Simulation summary

RbNiAsF6 (P3)
functional: DFT-PBEsol
magnetic moment: 0.22 μB/atom

Ga2NSb (Pmc21), at 6 GPa
functional: DFT (r2SCAN)
remark: without LO-TO splitting
highest zone-center phonon: 606 cm-1

SrPd2P4 (I4/mmm)
functional: DFT (r2SCAN)
formation energy: -0.71 eV/atom

TiAlO3 (R-3), -0.5% biaxial strain in the (0001) plane
functional: DFT-PBEsol
volume: 9.4 Å³/atom

ZnHfN2 (I4_1/amd)
functional: PET-OMAD-S (machine-learned potential)
remark: without LO-TO splitting
highest zone-center phonon: 557 cm-1

ordered Co2Si0.5Ge0.5 (Imma)
functional: MACE-MPA-0 (machine-learned potential)
volume: 11.8 Å³/atom

TaV2N3 (P4/mmm), on the lattice of TaNb2N3
functional: DFT-PBEsol
density of states within about 0.2 eV of the Fermi level: 0.836 states/eV per atom
spin polarisation near the Fermi level: -9.89 %
largest spin moment on one atom: 0.431 μB

SrCu3O4 (P4/mmm)
functional: SevenNet-l3i5 (machine-learned potential)
elastic constant C44: 16.75 GPa
Poisson's ratio (Hill average): 0.306
longitudinal speed of sound in a polycrystal: 5.063 km/s
transverse speed of sound in a polycrystal: 2.675 km/s
elastic Debye temperature: 371.3 K

wurtzite ZnO (P6_3mc), -2% biaxial strain in the (10-10) plane
functional: DD-PBE0
calculated band gap: 2.95 eV
experiment: unstrained ZnO (P63mc): band gap = 3.4 eV (298 K)

InAl2GaN2Sb2 (Pm)
functional: MS0
volume: 19.7 Å³/atom

V2Cu (P21/m)
functional: hybrid DFT (HSE06)
remark: without LO-TO splitting
highest zone-center phonon: 290 cm-1

bismuthinite (Bi2S3), -2.4% uniaxial strain along [001]
functional: r²SCAN+D3(BJ)
longest distance from Bi to its first shell of neighbours: 3.416 Å
mean transverse strain: 0.672 %

SrClBr (R-3m)
functional: hybrid DFT (HSE06)
lowest optical phonon at the zone centre (negative if imaginary): 58.95 cm⁻¹

Ba2SbAsO6 (Fm-3m)
functional: DFT-PBEsol
shear modulus (Hill average): 72.79 GPa
Young's modulus (Hill average): 186.6 GPa
Poisson's ratio (Hill average): 0.281
longitudinal speed of sound in a polycrystal: 5.939 km/s
transverse speed of sound in a polycrystal: 3.275 km/s
elastic Debye temperature: 452.1 K

NbAsP (P4/nmm), on the lattice of HfAsP
functional: DFT (r2SCAN)
density of states within about 0.2 eV of the Fermi level: 0.395 states/eV per atom
Drude plasma energy (mean over directions): 4.393 eV
Drude plasma energy (in the basal plane): 4.975 eV
Drude plasma energy (along c): 2.900 eV
resistivity times mean free path, ρλ (mean over directions): 14.98 10⁻¹⁶ Ω m²
resistivity times mean free path, ρλ (in the basal plane): 11.89 10⁻¹⁶ Ω m²

marcasite-type FeSe2 (Pnnm), at 8 GPa
functional: DFT (LDA)
calculated smallest direct gap: 1.016 eV